First-principles data

Crystal  Case  Theory  Remark  Highest occupied energy level vs. that of the ferroelectric Pca2_1 film, aligned on the anions [eV]  Conduction band minimum relative to that of the polar Pca21 film (aligned at the anions) [eV]
Mg-doped antipolar orthorhombic Pbca Hf₀.₅Zr₀.₅O₂ with 6.25% Mg on the cation sites and 3.12% charge-compensating O vacancies on the O sites  polar-phase (001) in-plane lattice, ε_∥ = 0%, this phase in its lowest-energy epitaxial orientation, single quasirandom Hf₁₅Zr₁₅Mg₂O₆₂ supercell  HSE06 on r2SCAN+rVV10 geometries  not checked against measurements  -0.06  -0.10
tetragonal polymorph of Hf₀.₅Zr₀.₅O₂ (P42/nmc) with tin replacing 6.25% of the host cations  polar-phase (001) in-plane lattice, ε_∥ = -2%, this phase in its lowest-energy epitaxial orientation, single quasirandom Hf₁₅Zr₁₅Sn₂O₆₄ supercell  HSE06 on r2SCAN+rVV10 geometries  not checked against measurements  -0.10  0.10
monoclinic (P21/c) ZrO2 with La on 12.5% of the cation sites and compensating vacancies on 3.12% of the O sites  clamped to the polar phase's (001) plane at 0% biaxial strain, in its own lowest orientation, one quasi-random Zr28La4O62 cell  HSE06 on r2SCAN+rVV10 geometries  not checked against measurements; the polar phase is strongly distorted  -0.11  -0.14
monoclinic P21/c HfO₂ with 3.12% cation-site Be doping and 1.56% of O sites vacant for charge compensation  polar-phase (001) in-plane lattice, ε_∥ = 0%, this phase in its lowest-energy epitaxial orientation, single quasirandom Hf₃₁BeO₆₃ supercell  HSE06 on r2SCAN+rVV10 geometries  not checked against measurements  0.03  -0.05
t-Hf₀.₅Zr₀.₅O₂:Ba (P42/nmc) with 3.12% Ba on the cation sublattice and 1.56% charge-compensating V_O on the O sublattice  polar-phase (001) in-plane lattice, ε_∥ = -2%, this phase in its lowest-energy epitaxial orientation, single quasirandom Zr₁₆Hf₁₅BaO₆₃ supercell  HSE06 on r2SCAN+rVV10 geometries  not checked against measurements; the tetragonal cell is distorted, and is tetragonal only on average  0.01  -0.02
polar o-ZrO₂ with 12.5% of the cations replaced by Ga and 3.12% of the O sites left vacant as compensation  polar-phase (111) in-plane lattice, ε_∥ = 0%, this phase in its lowest-energy epitaxial orientation, single quasirandom Zr₂₈Ga₄O₆₂ supercell  HSE06 on r2SCAN+rVV10 geometries  not checked against measurements; the polar phase is strongly distorted; the best-oriented polar phase is strongly distorted  0.00  0.00